Calculated properties

Formula & Symmetry & System & Theory & (S²σ/τ)_max at room temperature [×10¹⁰ W/(m K² s)] & (S²σ/τ)_max at T = 600 K [×10¹⁰ W/(m K² s)] & (S²σ/τ)_max at T = 900 K [×10¹⁰ W/(m K² s)] \\
\hline
Ca3CrN4 & Pnma & holes & HSE06 + SOC & 7.3 & 16 & 22 \\
Li(H2SeO3)(HSeO3) & Pc & electrons & r²SCAN + SOC & 6.8 & 15 & 20 \\